Computed values

When LiNi2ZnH6 (#146) is calculated with DFT-r2SCAN, the net magnetic moment is 0.00 μB/atom. When BeMnO2 (#122) is calculated with PBE+U, the density is 4.06 g/cm³. We ran DFT-r2SCAN on Ba2Ca3Bi3O12 (P-62m) and found that its density is 6.61 g/cm³, its cohesive energy is 4.72 eV/atom and its states at Fermi level is 0.147 per eV per atom. We ran DFT-r2SCAN on ZrCd (P4/mmm) and found that its shear modulus is 49 GPa and its Young's modulus is 124 GPa. When Zr2Cu3Al (P63/mmc) is calculated with DFT-r2SCAN, the largest atomic moment is 0.64 μB, the magnetisation is 0.29 T, the size of the spin polarisation at Fermi level is 26 % and the lead of parallel spins over the best other order is 40 meV per magnetic atom. We ran DFT-r2SCAN on La2Mn2O3Se2 (#139) and found that its bulk modulus is 83 GPa. We ran DFT-PBE on Li5N2H2(NH2) (#1) and found that its volume is 8.2 Å³/atom. When Cs2NaAgCl6 (#225) is calculated with DFT-r2SCAN, the net magnetic moment is 0.00 μB/atom. We ran r²SCAN+rVV10 on AlRuO4 (#12) and found that its formation energy is -2.02 eV/atom. When Nb2NS2 (P63/mmc) is calculated with r²SCAN+rVV10, the net magnetic moment is 0.14 μB/atom. When RbCuO2 (Cmcm) is calculated with DFT-r2SCAN, the density is 3.87 g/cm³, the energy above competing phases is -80 meV/atom and the cohesive energy is 3.72 eV/atom. We ran DFT-PBEsol on LuRuCdH6 (#216) and found that its density is 8.36 g/cm³ and its states at Fermi level is 0.39 per eV per atom. When terbium niobate (TbNbO4) (#63) is calculated with DFT-HSE06 (remark: 4f levels left out), the computed band gap is 5.95 eV. When Ca2H(BH4)3 (#119) is calculated with DFT-r2SCAN, the computed band gap is 3.55 eV. When SnBrCl (#38) is calculated with r²SCAN, harmonic (remark: relaxed again to a c axis 6% longer than its try's), the lowest optical phonon at Γ (negative if imaginary) by r2SCAN is -31 cm⁻¹, the highest phonon at Γ without the LO shift by r2SCAN is 250 cm⁻¹, the lowest phonon among the waves that double the cell (negative if imaginary) by r2SCAN is -39 cm⁻¹, the most imaginary phonon (negative, or 0 if there is none) by r2SCAN is -39 cm⁻¹ and the top of the phonon spectrum by r2SCAN is 282 cm⁻¹. We ran DFT-r2SCAN on CaNiSn (#129) and found that its density is 5.37 g/cm³, its energy above competing phases is 14 meV/atom, its cohesive energy is 3.82 eV/atom and its states at Fermi level is 0.72 per eV per atom. We ran r²SCAN+rVV10 on CsSb3F10 (#12) and found that its volume is 19.0 Å³/atom. When CrP2O7 (#5) is calculated with r²SCAN+rVV10, the largest atomic moment is 1.76 μB, the magnetisation is 0.22 T, the size of the spin polarisation at Fermi level is 100 % and the lead of parallel spins over the best other order is 13 meV per magnetic atom. We ran r²SCAN+rVV10 on Hg3O (P3121) and found that its net magnetic moment is 0.00 μB/atom. When LiSr2Fe2N3 (#15) is calculated with DFT-r2SCAN, the density is 4.56 g/cm³, the energy above competing phases is -76 meV/atom and the cohesive energy is 4.31 eV/atom. When distorted infinite-layer CaFeO2 is calculated with DFT-r2SCAN, the net magnetic moment is 0.00 μB/atom. We ran DFT-r2SCAN on Rh3P (#63) and found that its net magnetic moment is 0.00 μB/atom. We ran DFT-HSE06 on Pb2GaSbO6 (#146) and found that its computed least direct gap is 3.10 eV. We ran PBEsol+U+V (U and V by linear response) on Ni4MnO5 (#166) (element: Ni) and found that its largest moment of an atom by PBEsol+U+V is 4.20 μB. When Fr2PoSe4 (#63) is calculated with r²SCAN+rVV10, the shear modulus is 8.9 GPa and the Young's modulus is 23 GPa. When Na2ZrBr6 (#162) is calculated with DFT-r2SCAN, the formation energy is -1.68 eV/atom. We ran r²SCAN+rVV10 on Na2InSb (#225) and found that its computed band gap is 0.13 eV. We ran DFT-r2SCAN on LaMnGa3 (#119) and found that its density is 6.69 g/cm³, its cohesive energy is 3.71 eV/atom and its states at Fermi level is 0.364 per eV per atom. When KLaTcO4 (#129) (double counting: following, kelvin: 600) is calculated with PBEsol+DMFT at 600 K, paramagnetic, the gap of the paramagnet by DMFT is 0.8 eV, the paramagnet's largest lasting local moment along one axis by DMFT is 2.5 μB and the largest instantaneous local moment along one axis by DMFT is 2.78 μB. When LaCo2Ni3 (#65) is calculated with DFT-r2SCAN, the computed band gap is 0.00 eV. We ran DFT-r2SCAN on Ra3FeRuO7 (#107) and found that its density is 8.47 g/cm³, its energy above competing phases is 41 meV/atom, its cohesive energy is 5.10 eV/atom and its states at Fermi level is 0.09 per eV per atom. When Li5CoO4 (#59) is calculated with DFT-r2SCAN, the formation energy is -1.83 eV/atom.